Computed values

barium orthoborate (space group C2/c); r²SCAN; volume: 16.3 Å³/atom
1144-type KCaFe<sub>4</sub>As<sub>4</sub>; GGA-PBE; volume: 18.8 Å³/atom
NbMoH<sub>2</sub> (space group P-6m2); r²SCAN; volume: 9.4 Å³/atom
Ca<sub>3</sub>SbCl<sub>3</sub> (space group Pm-3m); r²SCAN+rVV10; volume: 29.6 Å³/atom